When a slab cut parallel to the (100) plane of Mo₂CoB₂ (about 11 Å thick, with Ni for the outermost Co) is calculated with DFT-HSE06, the work function Φ is 4.32 eV. We ran DFT-HSE06 on CuNiO₂ (space group P6₃/mmc, no. 194) and found that its largest on-site spin moment is 1.341 Bohr magnetons. We ran DFT-r2SCAN on a (110) slab of Cs₂TcBr₆ (space group Fm-3m, no. 225) (3.7 Å film) and found that its mean NN distance is 2.755 Å, its film thickness (nucleus to nucleus) is 3.583 Å and its shortest interatomic contact is 2.514 Å. We ran HSE12s on HfNiSi (space group R-3m, no. 166) and found that its computed VBM–CBM gap is 0.15 eV. When a neutral Au interstitial (Auᵢ) in La₂AuGe (space group P4/mmm, no. 123) (32-atom cell, from the pure elements) is calculated with MACE-MPA-0 (machine-learned potential), the defect formation enthalpy ΔHf is 0.29 eV. We ran DFT (LDA) on NbBC (space group P-6m2) (remark: doubtful: it includes the strain energy of another functional's geometry) and found that its enthalpy of formation is -0.24 eV/atom. We ran DFT-HSE06 on Ga₄Al₂PSb₃As₂ (space group P1, no. 1) and found that its mean nearest-neighbour (NN) distance of antimony for a coordination number of 4 is 2.635 Å. When a (11-20) slab of Ta₂MoN₃ (space group P-6m2, no. 187) (7.3 Å film) is calculated with PET-OMat-S (machine-learned potential), the specific surface energy is 2.19 J m-2. We ran DFT-r2SCAN on Sc5Co2Te (space group Fmmm) and found that its electronic density of states near the Fermi level (within about 0.4 eV) is 0.876 states/eV per atom. We ran AM05 on Pd₃PtSi₄ (space group Pm, no. 6) (remark: doubtful: it includes the strain energy of another functional's geometry) and found that its enthalpy of formation is -0.67 eV/atom. When the (110) surface of Pd4SiP (space group I41/amd) (6.0 Å film) is calculated with MS-PBEl (remark: doubtful), the electronic density of states near the Fermi level (within about 0.2 eV) is 0.467 states/eV per atom. We ran DFT-HSE06 on Mg₂ScCu (space group I4/mmm, no. 139) and found that its electronic density of states near the Fermi level (within about 0.2 eV) is 0.570 states/eV per atom. We ran DFT-HSE06 on a (110) slab of CaYAuGe (space group F-43m, no. 216) (7.5 Å film) and found that its work function Φ is 3.42 eV. When WTe2 (space group P-6m2) is calculated with vdW-DF-cx, the computed lowest direct band-gap energy E_dir is 1.012 eV. We ran HISS on the neutral Mg vacancy (V_Mg) in Mg₂WRh₃ (space group P4/mmm, no. 123) (24-atom cell) and found that its electronic density of states near the Fermi level (within about 0.4 eV) is 0.488 states/eV per atom. We ran DFT-r2SCAN on a neutral H vacancy (4-fold site) in LuCoH3 (space group Cmcm) (30-atom cell) and found that its electronic density of states near the Fermi level (within about 0.4 eV) is 0.199 states/eV per atom. When IrNiCu₄ (space group P4/mmm, no. 123) is calculated with BEEF-vdW, the electronic density of states near the Fermi level (within about 0.2 eV) is 0.767 states/eV per atom. When LiMn3Pt4Sn4 (space group P-43m) is calculated with DFT (LDA) (remark: doubtful: it includes the strain energy of another functional's geometry), the energy relative to the composition-weighted average of LiPtSn and MnPtSn in their F-43m forms is 5.135 meV/atom. When a Cl-on-Se substitution (Cl_Se) (site 2 of 4) in ordered W₀.₂₅Mo₀.₇₅Se₂ (space group P-6m2, no. 187) (12.5% Cl) is calculated with HSE06+D3(BJ), the computed electronic gap between occupied and empty levels is 0.000 eV, the net spin magnetization integrated over the cell is 1 Bohr magnetons and the largest on-site spin moment is 0.838 Bohr magnetons. When a neutral Al-on-Sn antisite defect (Al_Sn) in Sr₃Al₂SnGe (space group Imm2, no. 44) (35-atom cell, from the pure elements) is calculated with PET-OMat-S (machine-learned potential), the defect formation enthalpy ΔHf is 1.03 eV. We ran DFT-PBEsol on Ge substituting for C in Sc4C3 (space group I-43d) (1 in 12) and found that its substitution energy is 0.99 eV. We ran r²SCAN-L on a Li-on-Nb substitution (Li_Nb) in 2H-niobium disulfide (1 in 8) and found that its electronic density of states near the Fermi level (within about 0.4 eV) is 0.605 states/eV per atom. We ran r²SCAN+rVV10 on VAl2Cl8 (space group C2/c) and found that its largest on-site spin moment is 2.605 Bohr magnetons. When the neutral Pt vacancy (V_Pt) in Y₅Pt₂Ag (space group I4/mcm, no. 140) (32-atom cell, from the pure elements) is calculated with DFT-PBEsol (remark: doubtful: it relaxed to a cell whose proportions differ from the given one's by over 8%), the defect formation enthalpy ΔHf is 3.32 eV. When TaFe₂Pt (space group I-4m2, no. 119) is calculated with EAM (force field), the elastic tensor component C44 is 92.92 GPa and the Hill-averaged Poisson ratio is 0.398. When a Ge-on-Al substitution (Ge_Al) in YAlN₂ (space group P-4m2, no. 115) (1 in 8) is calculated with DFT-HSE06, the computed largest gap near EF is 1.631 eV and the computed electronic gap between occupied and empty levels is 0.000 eV. We ran DFT-r2SCAN on a (010) slab of CuNbO₃ (space group P-1, no. 2) (9.0 Å film) and found that its mean NN distance is 1.864 Å, its film thickness (nucleus to nucleus) is 8.340 Å and its shortest interatomic contact is 1.796 Å. When a (100) film of TiFePt2 (about 8 Å thick ({110} on the underlying tetragonal axes), with Ni for the outermost Fe) is calculated with DFT (LDA) (remark: doubtful), the magnetization M is 0.25 μB/atom. When a (110) slab of KBaHgSb (space group F-43m, no. 216) (8.7 Å film) is calculated with PET-OMat-S (machine-learned potential), the specific surface energy is 0.30 J m-2. We ran DFT-PBEsol on an Au-on-Li substitution (Au_Li) in LiLa₂FeO₆ (space group R-3, no. 148) (1 in 4) (remark: not the ground state) and found that its net spin magnetization integrated over the cell is 12 Bohr magnetons and its largest on-site spin moment is 2.210 Bohr magnetons. We ran DFT-PBEsol on a (010) slab of ordered CdSe₀.₅Te₀.₅ (space group Pmc2₁, no. 26) (7.7 Å film) and found that its computed VBM–CBM gap is 1.02 eV. When Sr₅BiAs₂ (space group Fmmm, no. 69) is calculated with SOGGA11, the electronic density of states near the Fermi level (within about 0.4 eV) is 0.302 states/eV per atom.